According to HSE06, Si-site vanadium in β-Si3N4 (charge -1, spin 1, about Cs symmetry, nucleus: Si with 4 N at 1.67 to 1.75 Å, 2.96 Å from the atom with the most spin, mean of 2 alike) (remark: the isotropic part lacks core polarization) has a ²⁹Si a_iso of -10.2 MHz and a b(²⁹Si) (A∥ = a + 2b) of -0.79 MHz.
According to PBEsol on HSE06 geometries, C-site B next to Si-site Ge (BC–GeSi) in 4H-SiC (4H polytype, charge 0, spin 1/2, on the hexagonal site of Si and the quasi-cubic site of C, about C1 symmetry, nucleus: Si with 3 C at 1.87 to 1.90 Å and 1 B at 1.98 Å, 1.98 Å from the atom with the most spin) (remark: the isotropic part lacks core polarization) has a ²⁹Si a_iso of -23.4 MHz and a b(²⁹Si) (A∥ = a + 2b) of -14.0 MHz.
At the DD-PBE0 on HSE06 geometries level, O-site F next to Hf-site Ti (FO–TiHf) in HfSiO4 (I4_1/amd) (charge -1, spin 1, about Cs symmetry, nucleus: Si with 4 O at 1.61 to 1.64 Å, 3.61 Å from the atom with the most spin) (remark: the isotropic part lacks core polarization) shows a ²⁹Si a_iso of -2.16 MHz and a b(²⁹Si) (A∥ = a + 2b) of -0.32 MHz.
According to r2SCAN on HSE06 geometries, Mg on Si's site next to interstitial Li in alpha-quartz SiO2 (P3221) (charge +1, spin 1, about C2 symmetry, nucleus: Si with 4 O at 1.60 to 1.64 Å, 3.3 Å from the atom with the most spin, mean of 2 alike) (remark: the ground state is unsure; the isotropic part lacks core polarization) has a ²⁹Si a_iso of 0.81 MHz and a b(²⁹Si) (A∥ = a + 2b) of -0.25 MHz.